First-principles data

Within DFT-r2SCAN, MnFeRhGe (Pmn21, No. 31) is found to have a compression modulus of 149 GPa.

LaBiS3 (P21/m, No. 11) was studied in r2SCAN+rVV10, where its compression modulus equals 65 GPa.

Within DFT-r2SCAN, rock-salt YAs (Fm-3m) is found to have a compression modulus of 82 GPa.

Within DFT-r2SCAN, MgZnS2 (I-42d) is found to have a compression modulus of 68 GPa.

Within r2SCAN+rVV10, ZrTe2 (P63mc) is found to have a compression modulus of 26 GPa.

AgCd2GaTe4 (I-42m, No. 121) was studied in r2SCAN+rVV10, where its compression modulus equals 45 GPa.

Mg2AgGaAl (P21/m, No. 11) was studied in DFT-r2SCAN, where its compression modulus equals 63 GPa.

B2 ScRu was studied in DFT-r2SCAN, where its compression modulus equals 152 GPa.

La2MgIn9 (P4/mmm, No. 123) was studied in DFT-r2SCAN, where its compression modulus equals 52 GPa.

Within r2SCAN+U, AlCrGeO6 (P42nm, No. 102) is found to have a compression modulus of 240 GPa.

Nb6RhAl (Pm-3) was studied in DFT-r2SCAN, where its compression modulus equals 190 GPa.

RuAu2Zn5 (I4/mmm) was studied in DFT-r2SCAN, where its compression modulus equals 139 GPa.

MoCrRhIr (Pmmm, No. 47) was studied in DFT-r2SCAN, where its compression modulus equals 248 GPa.

SrTiPt2Al (I-4m2) was studied in DFT-r2SCAN, where its compression modulus equals 105 GPa.

Within r2SCAN+rVV10, LaY2As3 (P-3m1) is found to have a compression modulus of 79 GPa.

Within DFT-r2SCAN, Y2FeAlC (P4/mmm, No. 123) is found to have a compression modulus of 93 GPa.

Within r2SCAN+rVV10, Ba4Ga4SnSe12 (P-421c, No. 114) is found to have a compression modulus of 36 GPa.

Within DFT-r2SCAN, BaPd4Pt (Cmmm, No. 65) is found to have a compression modulus of 121 GPa.

Within DFT-r2SCAN, BaInGa2Sn (Imm2) is found to have a compression modulus of 45 GPa.

Within DFT-r2SCAN, Nb5Pt4Au (P4/mmm, No. 123) is found to have a compression modulus of 235 GPa.

Within r2SCAN+rVV10, C16H28Cl6MnN4 (P-1, No. 2) is found to have a compression modulus of 21 GPa.

Within DFT-r2SCAN, Mg5Ni4Ag (P4/mmm, No. 123) is found to have a compression modulus of 89 GPa.

Within DFT-r2SCAN, YInO3 (P63cm) is found to have a compression modulus of 158 GPa.

Mn2CrTaO6 (R3) was studied in r2SCAN+U, where its compression modulus equals 200 GPa.

La4PTe3 (I4/mmm) was studied in r2SCAN+rVV10, where its compression modulus equals 63 GPa.

C8H10CdCl2N4 (Pc) was studied in r2SCAN+rVV10, where its compression modulus equals 14 GPa.

Within DFT-r2SCAN, Dy3CuGeSe7 (P63, No. 173) is found to have a compression modulus of 57 GPa.

Within DFT-r2SCAN, thenardite-type cadmium orthosilicate is found to have a compression modulus of 130 GPa. In the lab, it shows a bulk modulus of 119.5 GPa (thenardite structure, high-pressure structure refinement).

V2Mo2Al (C2/m, No. 12) was studied in DFT-r2SCAN, where its compression modulus equals 192 GPa.

Within DFT-r2SCAN, Ag2CrS2F (P-3m1) is found to have a compression modulus of 85 GPa.

Within DFT-r2SCAN, Y3Cu2Al4 (C2/m, No. 12) is found to have a compression modulus of 80 GPa.

Cu4InSb (F-43m, No. 216) was studied in DFT-r2SCAN, where its compression modulus equals 109 GPa.